Computed values

r2SCAN predicts that CdZn<sub>3</sub>O<sub>4</sub> (space group R3m, #160) has a cell volume per atom of 13 Å³ per atom.